Calculated properties

rhombohedral AuBaLi6 (#166) by r2SCAN → net magnetization 0.09 μB/atom
monoclinic Mg7O18Te3Zn2 (#15) by r2SCAN → net magnetization 0.00 μB/atom
cubic HgLi12Sr (#226) by r2SCAN → net magnetization 0.00 μB/atom
cubic Hg2LuY (#225) by PBE → net magnetization 0.00 μB/atom
Y3ZnC (Cmcm) by PBEsol → net magnetization 0.00 μB/atom
trigonal CuKO4Y2 (#164) by r2SCAN → net magnetization 0.00 μB/atom
rhombohedral CsHgNi3Se2 (#166) by r2SCAN (remark: the magnetic order is undecided) → net magnetization 0.13 μB/atom
BaTl6Bi (Fm-3m) by r2SCAN+rVV10 → net magnetization 0.00 μB/atom
tetragonal BaSe2Zr (#123) by r2SCAN → net magnetization 0.00 μB/atom
triclinic Br3Cl2O4Y (#2) by r2SCAN+rVV10 → net magnetization 0.00 μB/atom
SrOs4As12 (Im-3) by r2SCAN → net magnetization 0.00 μB/atom
Pu2C3-type lanthanum sesquicarbide by r2SCAN → net magnetization 0.00 μB/atom
hexagonal MgZn7 (#187) by PBEsol → net magnetization 0.00 μB/atom
trigonal BaSn2 (#164) by r2SCAN+rVV10 → net magnetization 0.00 μB/atom
rhombohedral Hg2O2Pd3 (#166) by r2SCAN → net magnetization 0.00 μB/atom
trigonal Na2Tl (#164) by r2SCAN → net magnetization 0.00 μB/atom